Calculated properties

Compound; Case; Theory; r(Sn–N_amine) [angstrom]; d(Sn–OH) [angstrom]
[Sn(C2H8N2)(OH)]⁺ cation in water; "distorted trigonal pyramidal, singlet, ligand bound by 2 amine N; ligand, in any protonation state: ethylenediamine"; B3LYP-D4/C-PCM with no outer waters; 2.347; 2.080